HSE06 predicts that monoclinic Li2CdGeSe3Te (space group Cm) has a volume per atom of 26.1 A^3/atom.

PET-MAD-S 1.6 (machine-learned potential) gives cubic BaAgAlH6 (barium silver aluminum hydride) (space group F-43m) a volume per atom of 13.0 A^3/atom.

PET-OMat-S (machine-learned potential) predicts that orthorhombic intermetallic CoPd3PtNi4 (space group Fmm2) has a volume per atom of 13.0 A^3/atom.

r2SCAN gives VCo5 (space group C2/m) (remark: doubtful) a volume per atom of 11.1 A^3/atom.

HSE06 gives rhombohedral Hg2Zn3Se2Te3 (space group R3m) a volume per atom of 29.1 A^3/atom.

rev-vdW-DF2 gives monoclinic V3Te2Se4 (space group Cm) a volume per atom of 21.2 A^3/atom.

MACE-MPA-0 (machine-learned potential) predicts that orthorhombic Cu2NiO3 (copper nickel oxide) (space group Pmmn) (remark: not the ground state) has a volume per atom of 10.2 A^3/atom.

r2SCAN gives orthorhombic TiSb4 (titanium antimonide) (space group Cmmm) a volume per atom of 26.7 A^3/atom.